Q: What does HISS give for a neutral O vacancy (next to 1 Bi) in Gd6BiO12 (R-3) (38-atom cell)?
A: The net μ_spin per cell is 84 Bohr magnetons and the highest spin magnetic moment among all atomic sites is 6.927 Bohr magnetons.

Task: estimate the SOGGA result for Ir3Co5 (I-4m2).
Answer: DOS near EF (about ±0.4 eV) 1.477 states/eV per atom, spin polarization near the Fermi level -18.97 % and highest spin magnetic moment among all atomic sites 1.616 Bohr magnetons